Computed values

We ran DFT-r2SCAN on a Ta₂Co contact on 6H-SiC(0001) and found that its interfacial energy per unit area (γ_int) is 1.76 J m-2.

We ran DFT-r2SCAN on a V₃Pt contact on GaSb(110) and found that its interfacial energy per unit area (γ_int) is 0.69 J m-2.

When a CoZn₁₃ contact on 3C-SiC(100) is calculated with DFT-r2SCAN, the interfacial energy per unit area (γ_int) is 1.87 J m-2.

When a Nb₂Se₃ contact on Si(110) is calculated with DFT-r2SCAN, the interfacial energy per unit area (γ_int) is 0.94 J m-2.

We ran DFT-r2SCAN on an IrGe contact on CdTe(001) and found that its interfacial energy per unit area (γ_int) is 0.88 J m-2.

We ran DFT-r2SCAN on a Sc₃In contact on GaN(0001) and found that its interfacial energy per unit area (γ_int) is -2.63 J m-2.

We ran DFT-r2SCAN on a TiPt₈ contact on AlSb(110) and found that its interfacial energy per unit area (γ_int) is -1.29 J m-2.

We ran DFT-r2SCAN on NbRh on Si(110) and found that its interfacial energy per unit area (γ_int) is -0.42 J m-2.

We ran DFT-r2SCAN on a ReO₃ contact on 6H-SiC(000-1) and found that its interfacial energy per unit area (γ_int) is -4.21 J m-2.

We ran DFT-r2SCAN on Au3Zn on GaN(10-10) and found that its interfacial energy per unit area (γ_int) is 1.13 J m-2.

We ran DFT-r2SCAN on a Pt₇Cu contact on ZnO(000-1) and found that its interfacial energy per unit area (γ_int) is 1.51 J m-2.

When a Pd contact on β-Ga₂O₃(010) is calculated with DFT-r2SCAN, the interfacial energy per unit area (γ_int) is 2.08 J m-2.